Computed values

Calculations on the reaction AlH(CH3)2* + RhCl(PF3)2* → AlH(CH3)2Cl* + Rh(PF3)2* on Al/Rh-terminated RhAl(110) with harmonic transition-state theory on rev-vdW-DF2 (remark: this method missed its lab check on barriers; a bond is so stretched that an adsorbate may be little more than its pieces; the barrier may be far too high, as the path may not begin at the reactant's lowest pose; only an estimate, as no saddle converged) yield a log10 of the forward rate constant in s⁻¹ (200 °C, per site at unit coverages) of -4.9, a log10 of the forward rate constant in s⁻¹ (300 °C, per site at unit coverages) of -2.1, a log10 of the forward rate constant in s⁻¹ (400 °C, per site at unit coverages) of -0.1 and a log10 of the backward rate constant in s⁻¹ (300 °C, per site at unit coverages) of -8.7. With harmonic transition-state theory on RPBE//rev-vdW-DF2, we obtain for the reaction SiCl3CH2CHCH2* → SiCl2CH2CHCH2* + Cl* on Si-terminated MnP-type RhSi(011) (axes b < a < c) (remark: the reactant is unbound in this method, so this means little) a log10 of the forward rate constant in s⁻¹ (200 °C) of 1.1, a log10 of the forward rate constant in s⁻¹ (300 °C) of 3.2 and a log10 of the forward rate constant in s⁻¹ (400 °C) of 4.6. Calculations on CH₄(ads) → CH₃(ads) + H(ads) on the Ir(111) surface with harmonic transition-state theory on optB88-vdW//rev-vdW-DF2 (remark: the same calculation in rev-vdW-DF2 missed its lab check on barriers) yield a log10 of the forward rate constant in s⁻¹ (200 °C) of 4.6, a log10 of the forward rate constant in s⁻¹ (300 °C) of 5.6, a log10 of the forward rate constant in s⁻¹ (400 °C) of 6.4, a log10 of the backward rate constant in s⁻¹ (300 °C, per site at unit coverages) of 6.3 and a log10 of the reaction probability per collision from the gas (300 °C) of -5.5. Calculations on the dissociation of adsorbed SiH₂Cl₂ into adsorbed SiHCl₂ and adsorbed H on the Si-terminated (021) surface of C49-TiSi₂ (indexed with a < c < b) with harmonic transition-state theory on optB88-vdW//rev-vdW-DF2 (remark: the same calculation in rev-vdW-DF2 missed its lab check on barriers; no saddle was found on the path) yield a log10 of the forward rate constant in s⁻¹ (200 °C) of 11.7, a log10 of the forward rate constant in s⁻¹ (300 °C) of 11.9, a log10 of the forward rate constant in s⁻¹ (400 °C) of 12.0, a log10 of the backward rate constant in s⁻¹ (300 °C, per site at unit coverages) of 4.9 and a log10 of the reaction probability per collision from the gas (300 °C) of -0.6. With harmonic transition-state theory on r2SCAN+rVV10//rev-vdW-DF2, we obtain for HN(CH₃)₂(ads) → N(CH₃)₂(ads) + H(ads) on IrAl(110) with mixed Al/Ir termination (remark: the same calculation in rev-vdW-DF2 missed its lab check on barriers) a log10 of the forward rate constant in s⁻¹ (200 °C) of 4.2, a log10 of the forward rate constant in s⁻¹ (300 °C) of 5.7, a log10 of the forward rate constant in s⁻¹ (400 °C) of 6.8, a log10 of the backward rate constant in s⁻¹ (300 °C, per site at unit coverages) of 4.2 and a log10 of the reaction probability per collision from the gas (300 °C) of -0.6. With harmonic transition-state theory on r2SCAN+rVV10//rev-vdW-DF2, we obtain for *Rh(CH₂CHCHCH₂) + *O → *Rh(CH₂CHCCH₂) + *OH on Rh(111) (remark: the same calculation in rev-vdW-DF2 missed its lab check on barriers; the slab's lower magnetic state isn't used) a log10 of the forward rate constant in s⁻¹ (200 °C, per site at unit coverages) of -0.4, a log10 of the forward rate constant in s⁻¹ (300 °C, per site at unit coverages) of 1.9, a log10 of the forward rate constant in s⁻¹ (400 °C, per site at unit coverages) of 3.6 and a log10 of the backward rate constant in s⁻¹ (300 °C, per site at unit coverages) of 2.2. Calculations on the surface reaction CH₃C(CH₂)N_ads → CH₃CN_ads + CH₂_ads at the Ni/Si-terminated (111) surface of NiSi with harmonic transition-state theory on r2SCAN+rVV10//rev-vdW-DF2 (remark: the same calculation in rev-vdW-DF2 missed its lab check on barriers; the surface itself rearranges) yield a log10 of the forward rate constant in s⁻¹ (200 °C) of -3.7, a log10 of the forward rate constant in s⁻¹ (300 °C) of -0.7, a log10 of the forward rate constant in s⁻¹ (400 °C) of 1.3 and a log10 of the backward rate constant in s⁻¹ (300 °C, per site at unit coverages) of -1.1. With harmonic transition-state theory on optB88-vdW//rev-vdW-DF2, we obtain for CH₃CH(CH₃)CHC(CH₃)CH₃(ads) → CH₃C(CH₃)CHC(CH₃)CH₃(ads) + H(ads) on the Ru(0001) surface (remark: the same calculation in rev-vdW-DF2 missed its lab check on barriers) a log10 of the forward rate constant in s⁻¹ (200 °C) of 11.5, a log10 of the forward rate constant in s⁻¹ (300 °C) of 11.8, a log10 of the forward rate constant in s⁻¹ (400 °C) of 12.0, a log10 of the backward rate constant in s⁻¹ (300 °C, per site at unit coverages) of 6.6 and a log10 of the reaction probability per collision from the gas (300 °C) of 0.0. Calculations on N(CH₃)₂ transfer from adsorbed Al(N(CH₃)₂)2F to the Al-terminated Al₃Ta(110) surface to leave adsorbed Al(N(CH₃)₂)F with harmonic transition-state theory on optB88-vdW//rev-vdW-DF2 (remark: the same calculation in rev-vdW-DF2 missed its lab check on barriers) yield a log10 of the forward rate constant in s⁻¹ (200 °C) of 2.8, a log10 of the forward rate constant in s⁻¹ (300 °C) of 4.6, a log10 of the forward rate constant in s⁻¹ (400 °C) of 5.9, a log10 of the backward rate constant in s⁻¹ (300 °C, per site at unit coverages) of 7.9 and a log10 of the reaction probability per collision from the gas (300 °C) of 0.0. Calculations on surface decomposition of SiH₂OH* to SiHOH* + H* on the Si termination of tetragonal-phase WSi₂(112) with harmonic transition-state theory on RPBE//rev-vdW-DF2 yield a log10 of the forward rate constant in s⁻¹ (200 °C) of 8.7, a log10 of the forward rate constant in s⁻¹ (300 °C) of 9.6, a log10 of the forward rate constant in s⁻¹ (400 °C) of 10.1 and a log10 of the backward rate constant in s⁻¹ (300 °C, per site at unit coverages) of 5.4. Calculations on CH₂CHCH* ⟶ CHCHCH* + H* at the Si-terminated (011) facet of PtSi (lattice constants b < a < c) with harmonic transition-state theory on rev-vdW-DF2 (remark: this method missed its lab check on barriers; the barrier may be too low, as DFT didn't follow the whole path) yield a log10 of the forward rate constant in s⁻¹ (200 °C) of -2.2, a log10 of the forward rate constant in s⁻¹ (300 °C) of 0.5, a log10 of the forward rate constant in s⁻¹ (400 °C) of 2.3 and a log10 of the backward rate constant in s⁻¹ (300 °C, per site at unit coverages) of 2.5. With harmonic transition-state theory on r2SCAN+rVV10//rev-vdW-DF2, we obtain for the reaction SiCl* → Cl* + Si* on Mo(110) (remark: the same calculation in rev-vdW-DF2 missed its lab check on barriers; the saddle is mainly another motion than the bond's breaking) a log10 of the forward rate constant in s⁻¹ (200 °C) of 7.8, a log10 of the forward rate constant in s⁻¹ (300 °C) of 8.6, a log10 of the forward rate constant in s⁻¹ (400 °C) of 9.1 and a log10 of the backward rate constant in s⁻¹ (300 °C, per site at unit coverages) of 1.3.